Crystal  Case  Method  Remark  Eth (thermochemical, 0 K) [eV]
the gas-phase dissociative electron attachment e⁻ + nHexNH2 → CH3CH2CH2CH2CH2 + CH2NH2⁻  parent molecule: hexylamine  B2GP-PLYP-D3(BJ)//ωB97X-D3(BJ)  not checked against measurements  3.99
the gas-phase ion-pair formation e⁻ + Hf(MeCp)2(OMe) → Hf(MeCp)2⁺ + OCH3⁻ + e⁻  -  ωB97M-V//ωB97X-D3(BJ)  not checked against measurements  8.72
gas-phase dissociative electron attachment e⁻ + InBr3(OMe2) → InBr3⁻ + Me2O  -  r2SCAN-D4//ωB97X-D3(BJ)  not checked against measurements  -1.60
gas-phase dissociative ionization e⁻ + F2 → F⁺ + F + 2 e⁻  parent molecule: fluorine  PBE0-D3(BJ)//ωB97X-D3(BJ)  -  18.87
gas-phase ion-pair formation e⁻ + SiH(NMe2)2 → SiH(NMe2)⁺ + NMe2⁻ + e⁻  -  ωB97M-V//ωB97X-D3(BJ)  not checked against measurements  9.70
gas-phase dissociative electron attachment e⁻ + Si(NMe2)3(OEt) → Si(NMe2)2(OEt) + NMe2⁻  -  ωB97M-V//ωB97X-D3(BJ)  not checked against measurements  3.92
electron-impact fragmentation of FeI(CO) gas into the cation Fe(CO)⁺ and the atomic anion I⁻  -  r2SCAN-D4//ωB97X-D3(BJ)  not checked against measurements  7.70
gas-phase dissociative electron attachment e⁻ + OEt → HCHO + CH3⁻  parent molecule: ethoxyl radical  CCSD(T)//ωB97X-D3(BJ)  not checked against measurements; a structure keeps a stray imaginary mode  0.41
the gas-phase dissociative electron attachment e⁻ + BMe(NEt2) → BMe + NEt2⁻  -  CCSD(T)//ωB97X-D3(BJ)  not checked against measurements  3.29
dissociative electron capture by LiF to give Li + F⁻ in the gas phase  -  CCSD(T)//ωB97X-D3(BJ)  not checked against measurements  2.56
electron-impact fragmentation of SnO(OH) gas into the positive ion SnO⁺ and the negative ion OH⁻  -  ωB97M-V//ωB97X-D3(BJ)  not checked against measurements  9.74
gas-phase dissociative electron attachment e⁻ + AlF3(NHMe2) → AlF2(NHMe2)⁻ (as loosely held pieces) + F  -  B2GP-PLYP-D3(BJ)//ωB97X-D3(BJ)  not checked against measurements  6.29